First-principles data

At the r2SCAN+rVV10 level, a Pd atom (bonded to 4 O) of gaseous bis(acetylacetonato)palladium (Pd(acac)2) (in the isolated-molecule limit) shows a bond length Pd-O of 1.98 Å.